compound	symmetry	system	method	remark	result
NiMnF6	R-3	-	r2SCAN+U	-	theoretical density 4.12 g cm⁻³; decomposition energy (negative if stable) -75 meV/atom
Cd₂ZnAs₆	F222	temperature: 900, bands: hse06, carriers: holes, doping: 19	strained cells' stresses (r2SCAN+rVV10)	-	longitudinal elastic constant supplied to AMSET 84 GPa
Co₂AlRh₃Se₂S₆	R3̄m	(0001)-oriented surface	r2SCAN+rVV10	-	E_vac − E_VBM 5.25 eV
GaSbSe	Pnma	carriers: holes	PBEsol, with HSE06's band energies	not converged	hole mobility weighted by the density-of-states effective mass to the power 3/2 140 cm2/V·s; τm (holes) 69 fs
CuSb2	Fm-3m	(331) surface	r2SCAN+rVV10	-	E_surf 0.38 J/m2
Pd₃Pt₅Se₈	P4̄	temperature: 300, grain: 50, mass of: Pt, mass: 106.4	Boltzmann equation in r2SCAN, with Pt's mass set to 106.4	-	average lattice thermal conductivity at 300 K (BTE, r2SCAN) with the atomic mass of one element changed 12.82 W/mK; lattice thermal conductivity along the most conductive direction at 300 K (BTE, r2SCAN, atomic mass of one element changed) 13.67 W/mK; lattice thermal conductivity along the least conductive direction at 300 K (BTE, r2SCAN, one element's atomic mass modified) 11.13 W/mK; κ_lat anisotropy ratio (max/min) at 300 K from the r2SCAN phonon BTE with mass substitution on a single element 1.23; mean phonon thermal conductivity of the isotopically pure crystal at 300 K from the Boltzmann transport equation in r2SCAN, with the mass of one element altered 13.07 W/mK; r²SCAN BTE mode-averaged phonon linewidth normalized by frequency at 300 K with mass substitution on one element 0.47 %
CsInSb₄	C2	temperature: 300	Boltzmann equation in r2SCAN+rVV10	-	average lattice thermal conductivity at 300 K from the Boltzmann transport equation with r2SCAN 0.84 W/mK; smallest principal value of the lattice thermal conductivity tensor at 300 K from the Boltzmann transport equation with r²SCAN 0.40 W/mK; ratio of maximum to minimum directional lattice thermal conductivity at 300 K from the Boltzmann transport equation with the r2SCAN functional 3.26; mean phonon Γ/ω at 300 K (r2SCAN BTE) 2.10 %; off-diagonal share of the lattice thermal conductivity at 300 K from r2SCAN Boltzmann transport 4.00 %
Cu₃TiTe₃I	R3m	-	r2SCAN+rVV10	-	theoretical density 5.95 g cm⁻³; decomposition energy (negative if stable) 16 meV/atom; cohesive energy (E_coh) 3.69 eV per atom
CrHfSbO₆	Pnc2	-	r2SCAN+U	-	average volume per atom 11.2 Å³/atom
perovskite ErGaO₃	-	-	r²SCAN	4f moments left out	net magnetization 0.00 μB per atom
CdInPS	Pmm2	-	r²SCAN	-	E_f -0.53 eV per atom
Cd₂TaNbO₆	P3	-	r2SCAN with independent particles and HSE06's gap, at long wavelengths	-	long-wavelength birefringence in the independent-particle approximation 0.062; long-wavelength refractive index (IPA) 2.09